r²SCAN+D3(BJ) gives ZrSnPt₃Se₁₀ (P3m1, trigonal) a ΔHf of -0.67 eV per atom. r²SCAN predicts that Mn₅Si₂ (C2/m, monoclinic) (remark: doubtful) has a Si-site bond length averaged over the 7 nearest neighbours of 2.452 Å. GGA-PBEsol predicts that Ti₂Mn₂Ir₂GaSi (C222, orthorhombic) (120° spiral spin structure) has a calculated band gap Eg of 0.00 eV. HSE gives Ta₄IrRhCo₂ (Amm2, orthorhombic) a D(E) averaged from about 0.2 eV below to about 0.2 eV above EF of 0.588 states/eV per atom. HSE gives HfPdCu (I4mm, tetragonal) a calculated band gap Eg of 0.00 eV. HSE gives InVO₄ (I4₁/a, tetragonal) (sheared by +3% between the [100] and [001] axes) (remark: doubtful) a hole conductivity effective mass (directional harmonic mean) of 1.762 m_0. r²SCAN+rVV10 predicts that Ru₆Co₆CuNi₃ (Fmm2, orthorhombic) has a ΔHf of 0.14 eV per atom. LDA predicts that Na2InNiF8 (P2/m) (on the lattice of Ag2InNiF8) has a net magnetization of 0.08 μB per atom. optPBE-vdW predicts that RhNiSi₃Ge (P2/m, monoclinic) (remark: doubtful: the average over energy may be far from the value at the Fermi level itself, and can even change the other way) has a D(E) averaged from about 0.4 eV below to about 0.4 eV above EF of 0.274 states/eV per atom. r²SCAN predicts that Ni7Cu2 (P-31m) (at 12 GPa) has a calculated band gap Eg of 0.00 eV. HSE06+BSE predicts that Sr2Si3O8 (C2/m) has an index of refraction n at a wavelength of 589 nm accounting for electron-hole attraction of 1.856. r²SCAN-L gives BeZn₆Te₇ (R3, rhombohedral) a calculated smallest direct gap of 1.862 eV. r²SCAN predicts that Pt₇Pd (Fm3̄m, cubic) has a ΔHf of -0.01 eV per atom. GGA-PBEsol gives IrPtCo₆Si₄ (Pm, monoclinic) (+1% isotropic strain within the (001) plane) a longest Ir bond length in the first coordination shell of 2.719 Å and a strain perpendicular to the (001) plane of -1.025 %. LDA gives TiSe₂ (P6₃mc, hexagonal) (-1.6% isotropic strain within the (0001) plane) a D(E) averaged from about 0.2 eV below to about 0.2 eV above EF of 0.340 states/eV per atom. mBEEF predicts that B19 VPt (at 2.5 gigapascals) has a D(E) averaged from about 0.2 eV below to about 0.2 eV above EF of 0.943 states/eV per atom and an average Fermi velocity of 3.318 10⁵ m/s. r²SCAN gives NbIr₂Co (Cmcm, orthorhombic) a ΔHf of -0.47 eV per atom. LDA predicts that Sr₄ZnSi₃ (Pmm2, orthorhombic) has a D(E) averaged from about 0.2 eV below to about 0.2 eV above EF of 0.470 states/eV per atom. r²SCAN+D3(BJ)-ATM gives C₃H₇NO₂Te (P2₁2₁2₁, orthorhombic) a volume of 10.7 A^3/atom. r²SCAN predicts that Yb₂PdAuSb₂ (P4̄m2, tetragonal) has an elastic tensor component C44 of 36.87 GPa, a Poisson's ratio (Voigt–Reuss–Hill average) of 0.309, a longitudinal wave speed cL in a polycrystal of 3.494 km s⁻¹, an aggregate shear-wave velocity VS of 1.837 km s⁻¹ and a Debye characteristic temperature from elastic data of 210.6 K. MVS predicts that W₃GeSi₅ (I4mm, tetragonal) has a calculated band gap Eg of 0.00 eV. HSE gives CsK₂MnSe₄ (I4̄2m, tetragonal) a net magnetization of 0.25 μB per atom. HLE16 gives RbMgCrCl₆ (P312, trigonal) (remark: doubtful) a hole conductivity effective mass (directional harmonic mean) of 5.923 m_0. GGA-PBEsol gives RbAlS₂ (Ama2, orthorhombic) (remark: doubtful) a hole conductivity effective mass (directional harmonic mean) of 2.226 m_0.